Calculated properties

Compound & Space group & Case & Theory & Remark & Result & observed \\
\hline
Ga-I (010) & - & slab thickness = 11.5 Å & PET-MAD-S 1.6 (machine-learned potential) & - & surface energy 1.0 J m-2 & Ga (Cmce): mean surface energy = 0.77 J/m² (293 K) \\
zinc-blende BiIn & - & - & DFT (PBE) & - & near-Fermi-level density of states (DOS, window half-width ≈ 0.4 eV) 0.133 states/eV per atom & - \\
TiNbSi2 & Immm & (010) surface, 6.8 Å film & DFT (PBE) & - & near-Fermi-level density of states (DOS, window half-width ≈ 0.2 eV) 0.778 states/eV per atom & - \\
NiSi$_{2}$Zr (100) & Pmn2$_{1}$ & slab thickness = 7.7 Å & DFT (PBE) & doubtful: it includes the strain energy of another functional's geometry & surface energy 1.3 J m-2 & - \\
marcasite-type NaO$_{2}$ (010) & - & slab thickness = 13.9 Å & revPBE & - & WF 4.6 eV & - \\
NaBiCl4 & C2/m & - & PET-OMAD-S+D3(BJ) (machine-learned potential) & - & cell volume per atom 26 A^3/atom & - \\
GeSiW & I4mm & neutral W-on-Ge antisite defect, vs. pure elements, 27 atoms/cell & MACE-MPA-0 (machine-learned potential) & - & ΔE$_{f}$ 1.5 eV & - \\
ordered Hf$_{0.5}$Zr$_{0.5}$O$_{2}$ & Pc & - & HSE06@PBE & - & computed energy band gap 5.9 eV & - \\